{"formula": "rhombohedral C2GeSi2", "sg": "R-3m", "xc": "TPSS", "remark": "doubtful: it includes the strain energy of another functional's geometry", "formation energy [eV per atom]": 0.8}